Boltzmann equation in r2SCAN run on CaGd4O7 (C2/m), temperature: 300 finished: r2SCAN Boltzmann-equation mean phonon linewidth relative to frequency at 300 K = 2.59 %, relative coherence contribution to the lattice thermal conductivity at 300 K (BTE, r2SCAN) = 11.54 %
r2SCAN+rVV10 run on PdIn3Sn4 (I4/mmm) finished: shear elastic modulus = 8 GPa, elastic modulus = 24 GPa
r2SCAN run on (0001) Lu5Pb3 surface (P6_3/mcm) finished: surface formation energy = 1.1 J/m2
r2SCAN run on Zr2Ni2P3 (C2/m) finished: hyperbolic window width ΔE = 0.00 eV, chroma = 1, L* colour parameter = 74, red–green coordinate a* = 0.00, b* value = 1.4, plasma energy (minimum over polarisation directions) = 2.53 eV
r2SCAN run on Ca3GdTe4 (R-3m) finished: net magnetic moment μ = 0.0 μB per atom
r2SCAN run on MgZn3S4 (P-43m) finished: crystal density = 3.56 g/cm3, ΔE vs. competing phases = 19 meV per atom, cohesive energy E_c = 3.38 eV atom⁻¹
Boltzmann equation in r2SCAN run on zircon-type ThGeO4 finished: relative coherence contribution to the lattice thermal conductivity at 300 K (BTE, r2SCAN) = 3.00 %, κ_L anisotropy (max/min) at 300 K from the r²SCAN phonon BTE = 1.15, worst-direction phonon thermal conductivity k_ph at 300 K (Boltzmann transport, r2SCAN) = 10.69 W/(m K), r2SCAN Boltzmann-equation mean phonon linewidth relative to frequency at 300 K = 1.30 %, average lattice thermal conductivity at 300 K (r2SCAN) = 11.22 W/(m K)
r2SCAN, quasi-harmonic to first order run on Mn8Sn5 (Pnma) finished: r²SCAN orientation-averaged coefficient of linear thermal expansion at 300 K = 17.7 ppm/K, r2SCAN average linear TEC in the range 300–1000 K = 18.0 ppm/K, Grüneisen γ (300 K, r²SCAN) = 1.53, constant-volume thermal pressure coefficient at 300 K from the r2SCAN functional = 3.33 MPa/K
r2SCAN run on Ti2V2C3 (C2/c) finished: K_0 = 213 GPa
Ziman's formula (on r2SCAN's electron-phonon coupling, with PBEsol's spin-orbit correction) run on ThPt3B (P4mm) finished: temperature coefficient of the phonon-limited resistivity at 300 K (r2SCAN, with any spin-orbit correction) = 0.371 % per K
r2SCAN+rVV10 run on AgSnSe2 (R-3m) finished: plasma frequency ω_p along a = 5.06 eV, plasma frequency ω_p along b = 5.06 eV, c-axis plasma frequency = 4.57 eV, max. eigenvalue of the ω_p tensor = 5.06 eV
HSE06 run on Cs2HgTe (Fm-3m) finished: theoretical direct gap E_g^dir = 2.69 eV, theoretical energy gap including spin-orbit interaction = 2.21 eV
r2SCAN run on HfMnGe (Pnma) finished: K_0 = 129 GPa
r2SCAN with the coupling to phonons run on HfZrMo4 (F-43m) finished: electronic heat capacity coefficient γ_el (r2SCAN functional) = 8.86 mJ/(mol K²)
r2SCAN run on GdIr2Ga2 (P4/nmm) (remark: the magnetic order is undecided) finished: net magnetic moment μ = 1.4 μB per atom
r2SCAN+D4 run on Ga2(C8H22N2)(PO4)2F2 (P-1), no spin finished: formation enthalpy = -0.9 eV atom⁻¹
HSE06 run on NaY(SeO3)2 (Pna2_1) finished: theoretical band-gap energy = 5.7 eV
r2SCAN run on cubic Laves phase ScCo2, no spin finished: shear elastic modulus = 71.6 GPa, elastic modulus = 189 GPa
r2SCAN run on Sr2GaTaO6 (I4/m), gap: HSE06, wavelength: 589, thickness: 500 finished: theoretical Kane energy at the minimum direct band gap = 0.00 eV
Boltzmann equation in r2SCAN run on TiSi2O6 (C2/c) finished: relative coherence contribution to the lattice thermal conductivity at 300 K (BTE, r2SCAN) = 4.52 %, average frequency-normalised phonon broadening at 300 K at the r2SCAN level = 1.2 %
r2SCAN+rVV10 run on (10-1) CsSbAsS4 surface (P-1) finished: surface formation energy = 0.2 J/m2
r2SCAN run on La6Ni6P17 (I-43m) finished: net magnetic moment μ = 0.0 μB per atom
r2SCAN, with independent particles run on Tm4NiAl (F-43m) finished: Im(ñ) of the film at 365 nm = 2.78, film refractive index at 365 nm = 1.75
PET-OMATPES scaled to r2SCAN+rVV10, in a cluster expansion on structures that the potential relaxed and DFT didn't run on La4SnBi2 (I-42d), pair: Bi Sn finished: DFT-scaled disordering temperature from a machine-learning potential's cluster expansion = 90 K, T for full site disorder (MLIP-based CE, DFT-scaled) = 90 K, degree of antisite disorder at T = 1000 K from an ML-potential cluster expansion rescaled to DFT = 66.7 %, chemical ordering energy from a cluster expansion fitted to a machine-learning potential and rescaled to DFT = 2 meV per atom
Meep, on r2SCAN run on YSnGe (Cmcm) finished: wire-grid polarisation extinction ratio for 365 nm light = 31.2 dB, WGP transmittance at 365 nm = 66 %
HSE06 run on Ca3CdO4 (Cmmm) finished: HSE06 hole complexity factor = 5.9, smallest eigenvalue of the HSE06 hole effective mass tensor = 1.36 mₑ, HSE06 hole effective mass along the heaviest direction = 1.99 mₑ, HSE06 minimum direct VB1–VB2 splitting near the VBM = 0.00 eV, assured p-type complexity factor at the HSE06 level = 5.1, assured HSE06 hole DOS effective mass = 4.34 mₑ
r2SCAN run on CdAlSbTe (Pmm2), temperature: 300, grain: 20 finished: r2SCAN-BTE phonon thermal conductivity at 300 K, maximised over all directions = 7.35 W/(m K), average lattice thermal conductivity κ_L at 300 K without isotope scattering (Boltzmann transport equation, r2SCAN) = 6.31 W/(m K), four-phonon (4ph) share of scattering among the phonons responsible for heat transport at 300 K from the Peierls–Boltzmann equation in r2SCAN = 18.5 %, phonon MFP at 50% of cumulative κ_L at 300 K from the Boltzmann transport equation with r2SCAN = 96.5 nm, κ_L along a at 300 K (BTE, r2SCAN) = 6.44 W/(m K), b-axis lattice thermal conductivity at 300 K from the Boltzmann transport equation with r2SCAN = 7.35 W/(m K)
Boltzmann equation in the hybrid HSE06 run on LuAgTe2 (P3m1) finished: proportion of κ_lat carried by interband phonon tunnelling at 300 K in HSE06 = 13.43 %, HSE06 Boltzmann-transport lattice thermal conductivity anisotropy (highest/lowest direction) at 300 K = 1.45, phonon thermal conductivity κ_ph in the direction where it is lowest, from the Boltzmann equation with HSE06 at 300 K = 0.69 W/(m K), mean fractional phonon linewidth ⟨Γ/ω⟩ at T = 300 K from HSE06 = 7.1 %, direction-averaged lattice thermal conductivity κ_lat at 300 K from the HSE06 phonon BTE = 0.90 W/(m K)
HSE06 run on Li2InAlSe4 (I-4) finished: theoretical band-gap energy = 3.2 eV
Boltzmann equation in r2SCAN+rVV10, with Ge's mass set to 145 run on Ge3Te4 (C2/m), temperature: 300, mass of: Ge, mass: 145.0 finished: average phonon linewidth-to-frequency ratio at 300 K from the r2SCAN Boltzmann transport equation with the mass of one element modified = 3.29 %, relative coherence contribution to the lattice thermal conductivity at 300 K (BTE, r2SCAN, one element's mass changed) = 5.61 %, four-phonon scattering fraction for heat-carrying modes at 300 K from the Boltzmann transport equation with r2SCAN and an altered atomic mass for one element = 11.3 %, κ-weighted median phonon MFP at 300 K with mass substitution on one element (Boltzmann transport, r2SCAN meta-GGA) = 19.4 nm
r2SCAN run on pyrochlore Lu2Sn2O7 finished: r2SCAN-BTE phonon thermal conductivity at 300 K, maximised over all directions = 2.41 W/(m K)
r2SCAN+U run on BaSrNiWO6 (F-43m) finished: crystal density = 7.32 g/cm3, ΔE vs. competing phases = 11 meV per atom